Simulation summary

monoclinic Hf₂Mo₂C₃ in C2/m, monoclinic
functional: DFT-HSE06
calculated E_g: 0.00 eV

tetragonal TiMoCu in P4/nmm, tetragonal, tantalum at the titanium position (TaTi), site fraction 1/8
functional: DFT-r2SCAN
substitution energy E_sub: 0.46 eV

CuNb₂Se₆, sulfur at the selenium position (SSe) (site 2 of 3) in a sheet, site fraction 1/18
functional: DFT-r2SCAN
cell length a: 3.404 Å
unit-cell edge length b: 18.70 Å
distance between the outermost atomic planes: 3.855 Å
average distance from the impurity site to the 3 nearest atoms: 2.405 Å
relative change in area per atom: -0.410 %

HfCrP in Pnma, (001) surface, 11.2 Å film
functional: PBEsol+DMFT
calculated E_g: 0.00 eV

monoclinic KAlS₂ in C2/c, monoclinic
functional: DFT (LDA)
remark: doubtful: it includes the strain energy of another functional's geometry
enthalpy of formation: -1.41 eV per atom

triclinic CaSc₂Zr₃N₆ in P-1, triclinic
functional: r²SCAN+D3(BJ)-ATM
density of states N(E) averaged over approximately E_F ± 0.4 eV: 0.200 states/eV per atom

monoclinic CaH₂PbO₂Br₂ (010) in Cm, monoclinic, 7.8 Å thick layer
functional: DFT (LDA)
electron affinity χ: 2.92 eV

tetragonal Ca₂BiF (001) in P4/nmm, tetragonal, 8.8 Å thick layer
functional: SCAN+rVV10
calculated E_g: 0.93 eV

triclinic InGa₃PSb₃ (010) in P1, triclinic, 8.5 Å thick layer
functional: DFT-r2SCAN
avg. NN distance r_NN: 2.524 Å
height difference between the highest and lowest nuclei in the film: 7.501 Å
shortest interatomic distance d_min: 2.340 Å

tetragonal ScAlGe (100) in P4/nmm, tetragonal, 3.9 Å thick layer
functional: r²SCAN+SOC
density of states N(E) averaged over approximately E_F ± 0.2 eV: 0.764 states/eV per atom

cubic B₄As₃P in P-43m, cubic
functional: DFT-r2SCAN
bulk modulus: 149 GPa

tetragonal Ti₃Au₄ (100) in I4/mmm, tetragonal, 5.0 Å thick layer
functional: DFT-r2SCAN
remark: doubtful
work function φ: 3.91 eV

rhombohedral YSc₂AlN₄ in R-3m, rhombohedral, neutral scandium-on-yttrium antisite (ScY), calculated in a cell of 32 atoms
functional: DFT (LDA)
calculated energy separation between the highest filled and lowest empty states: 0.083 eV

monoclinic MgAgInS₃ in Cm, monoclinic
functional: DFT-r2SCAN
mean nearest-neighbour (NN) distance of sulfur for a coordination number of 4: 2.496 Å

rhombohedral RbYTl₂Cl₆ in R3, rhombohedral, neutral copper interstitial (Cuᵢ), calculated in a cell of 30 atoms
functional: DFT-HSE06
remark: doubtful
total spin moment m_s of the cell: 0.000 μB
maximum atom-resolved spin moment: 0.000 μB

La2RhAl4Ge2 in C2/m
functional: AM05
density of states N(E) averaged over approximately E_F ± 0.4 eV: 0.432 states/eV per atom

rhombohedral RbScTe₂ in R3m, rhombohedral, sulfur at the tellurium position (STe) (site 2 of 2), site fraction 1/14
functional: PET-OMAD-S (machine-learned potential)
substitution energy E_sub: -0.80 eV

Heusler MnFe₂Al (110) in Fm-3m, cubic, 4.0 Å thick layer
functional: r²SCAN+rVV10
remark: not the ground state
density of states N(E) averaged over approximately E_F ± 0.2 eV: 0.777 states/eV per atom
spin polarization around the Fermi energy: -6.93 %
maximum atom-resolved spin moment: 2.873 μB

trigonal Ti₆Ta₂Mo (11-20) in P-3, trigonal, 15.7 Å thick layer
functional: r²SCAN+SOC
remark: doubtful: it includes the strain energy of another functional's geometry
surface energy σ: 2.24 J/m^2

tetragonal ZrCoSi (100) in P4/nmm, tetragonal, 5.6 Å thick layer
functional: DFT (LDA)
calculated E_g: 0.00 eV

monoclinic Ge₄STe₃ in Cm, monoclinic, neutral sulfur vacancy (VS) (site 1 of 2), 32-atom supercell, referenced to the pure elements
functional: MACE-MPA-0 (machine-learned potential)
formation enthalpy: 1.64 eV

Cd5ZnS3Te3 in Cm, In substituting for Cd (site 2 of 5), 1 in 15
functional: DFT (LDA)
remark: doubtful
substitution energy E_sub: 0.66 eV

rutile-type tungsten dioxide (101), 4.7 Å thick layer
functional: r²SCAN+SOC
density of states N(E) averaged over approximately E_F ± 0.2 eV: 0.196 states/eV per atom

Ba6Al2Sb4SO17 in C2/m
functional: HSEsol
density of states N(E) averaged over approximately E_F ± 0.4 eV: 0.056 states/eV per atom